Calculated properties

r2SCAN+rVV10 predicts that Ca2MgBi2 (P21/c) has an elastic modulus c44 of 19.8 GPa, an elastic modulus c55 of 13.4 GPa, an elastic modulus c66 of 22.8 GPa, an elastic modulus c15 of 6.0 GPa, an elastic modulus c25 of 0.5 GPa and an elastic modulus c35 of 2.8 GPa.
DFT-r2SCAN predicts that NdNiGa2 (Cmmm) has an elastic modulus c44 of 55.0 GPa, an elastic modulus c55 of 38.4 GPa and an elastic modulus c66 of 64.4 GPa.
r2SCAN + SOC gives C8H4O6U (C2/c) a valence-band spin-splitting energy of 0.00 meV, a linear-in-k valence-band spin-splitting parameter of 0.00 eV Å, a SOC-induced conduction-band spin splitting of 0.00 meV and a spin-splitting parameter α of the conduction band of 0.00 eV Å.
DFT-r2SCAN predicts that SrIr3Al2 (P6/mmm) has a bare intraband plasma frequency ħω_p of 5.45 eV, a minimum unscreened plasma energy over polarizations of 3.52 eV, a lowest volume plasmon energy E_p of 16.52 eV, a plasmonic FOM (−Re ε/Im ε) at 633 nm of 1.2, a solar absorptance of an opaque sample of 31 % and a visible transmittance T_vis at a film thickness of 10 nm of 37 %.
DFT-r2SCAN gives Fe6NiGaN2 (Fm-3m) a ΔH_f of -0.05 eV/atom.
DFT-r2SCAN predicts that Hf4CuC2 (Cmcm) has a bare intraband plasma frequency ħω_p of 2.88 eV, a minimum unscreened plasma energy over polarizations of 2.17 eV, a lowest volume plasmon energy E_p of 19.04 eV, a solar absorptance of an opaque sample of 50 %, a visible transmittance T_vis at a film thickness of 10 nm of 37 % and a width of the hyperbolic region of 0.00 eV.
DFT-r2SCAN gives Ca3VPd12 (P4/mmm) a net magnetization of 0.00 μ_B/atom.
DFT-r2SCAN gives Ca2Ni15Zn2 (R-3m) an average Bader volume per Ca atom of 12.2 Å³, an average Bader volume per Ni atom of 12.7 Å³ and an average Bader volume per Zn atom of 11.6 Å³.